With MACE-MPA-0 (machine-learned potential), we obtain for ZrTiNi2Pd2 (space group Cmmm) (1 + 1 superlattice) a Debye temperature (elastic) of 324.4 K.

With vdW-DF-C09, we obtain for SrCu2O2 (space group I41/amd) a harmonic mean of the directional hole effective masses of 0.745 m₀.

Calculations on FeRuSi4 (space group P4/mmm) (1 + 1 superlattice) with HSE (remark: doubtful: it includes the strain energy of another functional's geometry) yield a ΔE_f of -0.2 eV atom⁻¹.

Calculations on AgAuIn4 (space group P-6m2) (3 + 3 superlattice) with r²SCAN yield an average volume per atom of 23 Å³/atom.

With HSE, we obtain for Rb2TeSeS4 (space group P1) a ΔE_f of -0.5 eV atom⁻¹.

With TASK, we obtain for LaCuSi (space group P63/mmc) a calculated band gap of 0.0 eV.

Calculations on TaNbPd (space group P4/mbm) (1 + 1 superlattice) with HSE (remark: doubtful: it includes the strain energy of another functional's geometry) yield a ΔE_f of -0.1 eV atom⁻¹.

Calculations on YCoFeSiGe (space group P-4m2) (1 + 1 superlattice) with r²SCAN yield a calculated band gap of 0.0 eV.